First-principles data

When Ir2Ni4Sn2C (P4/mmm) is calculated with rSCAN, the density of states within about 0.2 eV of the Fermi level is 0.614 states/eV per atom.

When BaRuSbO6 (P312) is calculated with MS-B86bl (remark: doubtful: it includes the strain energy of another functional's geometry), the formation energy is -1.57 eV per atom.

We ran r2SCAN+rVV10 on Hf6HgBi2 (P-62m) (on the lattice of Hf6ZnBi2) and found that its density of states within about 0.2 eV of the Fermi level is 0.488 states/eV per atom.

When CrTi2HfN4 (R3m) is calculated with MACE-MPA-0 (machine-learned potential), the lowest optical phonon at the zone centre (negative if imaginary) is 101.7 cm⁻¹.

When RuNi2Pt2Pd (P4/mmm) (-2% biaxial strain in the (001) plane) is calculated with hybrid DFT (HSE06), the calculated band gap is 0.00 eV.

When Li2HfZr3N6 (Cm) (at 6 GPa) is calculated with DSH, the calculated band gap is 2.96 eV.

We ran DFT (r2SCAN) on Cd4BeS5 (R3m) and found that its hole mass (harmonic mean over directions) is 0.441 m_e.

When IrAgNi2Al4 (I4mm) is calculated with DFT (LDA), the density of states within about 0.2 eV of the Fermi level is 0.412 states/eV per atom.

When Li8WSe3O16 (P2) is calculated with DFT (LDA), the calculated band gap is 2.41 eV.

We ran rSCAN on Sn3PtS8 (P-3m1) and found that its electron effective mass is 0.55 electron masses.

We ran SOGGA on RuNi5Cu4 (P4/mmm) and found that its density of states within about 0.2 eV of the Fermi level is 1.363 states/eV per atom.

When TlAgPtF6 (P312) is calculated with DFT (r2SCAN), the calculated smallest direct gap is 2.081 eV.